Li2YScSeS3 in Pm, No. 6 by vdW-DF-cx → volume per atom 19 Å³ per atom